Computed values

crystal & symmetry & case & functional & remark & DOS within ~0.2 eV of E$_F$ [states/eV per atom] & spin polarization around the Fermi energy [%] \\
\hline
NiCoO2 & R-3m & on the lattice of PtCoO2 & revPBE & doubtful & 0.790 & -35.33 \\